Calculated properties

ScRhSi3 (Cmmm), (100) surface, 5.9 Å film
functional: r2SCAN
mean distance to the nearest neighbour: 2.422 Å
distance between the film's outermost nuclei: 4.081 Å
shortest distance between two atoms: 2.274 Å

Hf₃Pt₂NiAl₃ (No. 189), (10-10) slab, t_film = 6.1 Å
functional: r2SCAN
mean distance to the nearest neighbour: 2.577 Å
distance between the film's outermost nuclei: 4.552 Å
shortest distance between two atoms: 2.414 Å

BaCo2N2 (I4/mcm), (101) surface, 10.0 Å film
functional: r2SCAN
mean distance to the nearest neighbour: 1.987 Å
distance between the film's outermost nuclei: 8.269 Å
shortest distance between two atoms: 1.664 Å

LaIr₂B₂C (No. 139), (100) slab, t_film = 7.7 Å
functional: r2SCAN
mean distance to the nearest neighbour: 1.920 Å
distance between the film's outermost nuclei: 5.849 Å
shortest distance between two atoms: 1.471 Å

AgCuF₃ (No. 62), (001) slab, t_film = 11.0 Å
functional: PBEsol
mean distance to the nearest neighbour: 1.999 Å
distance between the film's outermost nuclei: 10.15 Å
shortest distance between two atoms: 1.841 Å

ZrCo2As2 (P4/nmm), (100) surface, 4.0 Å film
functional: PBEsol
mean distance to the nearest neighbour: 2.334 Å
distance between the film's outermost nuclei: 3.246 Å
shortest distance between two atoms: 2.301 Å

V3Si2 (P4/mbm), (100) surface, 12.6 Å film
functional: r2SCAN
mean distance to the nearest neighbour: 2.407 Å
distance between the film's outermost nuclei: 11.39 Å
shortest distance between two atoms: 2.344 Å

Hf₄AuS₈ (No. 216), (001) slab, t_film = 15.6 Å
functional: PBEsol
mean distance to the nearest neighbour: 2.440 Å
distance between the film's outermost nuclei: 13.49 Å
shortest distance between two atoms: 2.336 Å